First-principles data

Crystal; Space group; Theory; Volume [Å³/atom]
Sr2PbSnO6; P4/mmm; SevenNet-l3i5 (machine-learned potential); 14.9